Calculated properties

DFT (r2SCAN) gives Cl9Mn2RbTl3 [P-3m1, #164] a spin wave stiffness D of 63 meV Å² and an exchange stiffness A of 0.51 pJ/m.
r²SCAN + SOC predicts that SrLaMg2Co [P4/mmm] has a magnetocrystalline anisotropy constant of 0.096 MJ/m³ and a MCA energy of 0.085 meV per magnetic atom.
DFT (r2SCAN) predicts that LiNbO3-type O3TiZn [R3c, #161] has a hole-polaron mass m_pol of 6.3 mₑ.
DFT (r2SCAN) gives Hf2Pd5Pt5 [C2/m, #12] a V_zz(Hf) of 5.90 ×10²¹ V/m², a hafnium electric field gradient (EFG) asymmetry parameter of 0.06, a Hf quadrupolar coupling magnitude of 481 MHz and a highest-frequency Hf NQR line of 103 MHz.
DFT (r2SCAN) gives Os on H-terminated diamond(001) a γ_int of 3.85 J m-2.
r²SCAN with HSE06 band edges predicts that Sm on La's site in LaAlO3 [Cmcm] (site 8e at 0.33 0 0, in the growth that favours it most) has an energy of defect formation with the Fermi level at the gap centre of 0.47 eV.
r²SCAN+U+rVV10 predicts that KMnH2Cl8 [P-1] has a distance between the nearest hydrogen and chlorine atoms of 1.29 Å, a distance between the nearest manganese and chlorine atoms of 2.26 Å and a distance between the nearest potassium and chlorine atoms of 3.12 Å.
DFT (r2SCAN) gives PtSn2 [Pnnm, #58] a V_zz(Pt) of 18.3 ×10²¹ V/m² and a platinum electric field gradient (EFG) asymmetry parameter of 0.25.
HSE06 + SOC predicts that rhombohedral Sb2Se3 [R-3m, #166] has a thermoelectric power of the undoped crystal parallel to the a axis at 900 K of -38 μV K⁻¹.
r²SCAN+rVV10 gives Pb(111) on Li3PO4(010) (lithiophosphate structure) a film–substrate separation of 3.02 Å.
r²SCAN+rVV10 shifted to the HSE06 gap gives C13H3BBr6F2N2S [P-1, #2] an α at 589 nm (direct transitions only) of 9.0 per μm.
DFT (r2SCAN) predicts that Ir-193 Mossbauer data on In3Ir2NiY3 [P-62m, #189] has an iridium quadrupole splitting Δ of 4.49 mm/s, a V_zz(Ir) of 29.1 ×10²¹ V/m² and an iridium electric field gradient (EFG) asymmetry parameter of 0.00.
r²SCAN + SOC gives Co3Mn4Ru [Pmmm, #47] a magnetocrystalline anisotropy constant of 0.044 MJ/m³ and a MCA energy of 0.0037 meV per magnetic atom.
hybrid DFT (HSE06) gives interstitial Ni in amorphous La2O3 (mean over sites) (remark: this method missed its lab check; a learned potential made the glass) an E_vert(0→+1) referenced to the valence band maximum of 2.31 eV and a vertical trap depth below the conduction band edge for q = 0 → +1 of 2.46 eV.
hybrid DFT (HSE06) predicts that the (C_N–Vac_N) defect complex in h-BN (remark: C_N–v_N(0) is lower with its parts further apart) has a (+1/0) thermodynamic transition level above the valence band edge of 1.15 eV and a (+1/0) thermodynamic transition level below the conduction band edge of 4.40 eV.
DFT (r2SCAN) predicts that AuRh2Sc4 [R-3m, #166] has a V_zz(Au) of -1.40 ×10²¹ V/m², a gold electric field gradient (EFG) asymmetry parameter of 0.00, an Au quadrupolar coupling magnitude of 18.5 MHz and a highest-frequency Au NQR line of 9.25 MHz.